DFT results

LDA run on rhombohedral AmBi [R-3m], Pb_Bi, 1/14 substitution finished: density of electronic states g(E) within roughly 0.4 eV on either side of the Fermi level = 2.258 states/eV per atom, total magnetic moment per cell = 0.000 μ_B, largest local spin magnetic moment μ_spin = 6.254 μ_B
MS1 run on monoclinic Sc6As5Te [C2/m] finished: density of electronic states g(E) within roughly 0.4 eV on either side of the Fermi level = 0.211 states/eV per atom
optB86b-vdW run on trigonal Ru2Ni5Ge2Si2 [P3m1], Mn_Ni (next to 1 Ge, 3 Ni, 6 Ru and 4 Si), 1/15 substitution finished: density of electronic states g(E) within roughly 0.4 eV on either side of the Fermi level = 0.616 states/eV per atom, spin polarisation in the vicinity of the Fermi level = -8.59 %, total magnetic moment per cell = 3.56 μ_B, largest local spin magnetic moment μ_spin = 2.698 μ_B
r²SCAN run on tetragonal BaSrMg2Si2 [P4mm], P_Si (site 2 of 2), 1/16 substitution (remark: doubtful) finished: density of electronic states g(E) within roughly 0.4 eV on either side of the Fermi level = 0.201 states/eV per atom
HSE06 run on Cu4O3 [I41/amd], In substituting for Cu (4-fold site), 1 in 16 (remark: doubtful: the cell isn't fully relaxed) finished: density of electronic states g(E) within roughly 0.4 eV on either side of the Fermi level = 0.131 states/eV per atom, spin polarisation in the vicinity of the Fermi level = -92.09 %, total magnetic moment per cell = 6 μ_B, largest local spin magnetic moment μ_spin = 0.682 μ_B
r²SCAN run on Co2PtCu5 [Cmmm], neutral Cu vacancy (next to 4 Co, 6 Cu and 2 Pt), 32-atom cell finished: density of electronic states g(E) within roughly 0.4 eV on either side of the Fermi level = 0.502 states/eV per atom, spin polarisation in the vicinity of the Fermi level = -41.28 %, largest local spin magnetic moment μ_spin = 1.980 μ_B
HSEsol run on tetragonal Sc2VRh5B2 [P4/mbm], Vac_Rh⁰ (4-fold site), periodic cell with 40 atoms finished: density of electronic states g(E) within roughly 0.4 eV on either side of the Fermi level = 0.237 states/eV per atom, spin polarisation in the vicinity of the Fermi level = 22.91 %, total magnetic moment per cell = 7.013 μ_B, largest local spin magnetic moment μ_spin = 1.480 μ_B
r²SCAN+SOC run on Hf3Rh2CuGaAl2 [Cm], neutral Rh vacancy, 27-atom cell finished: density of electronic states g(E) within roughly 0.4 eV on either side of the Fermi level = 0.332 states/eV per atom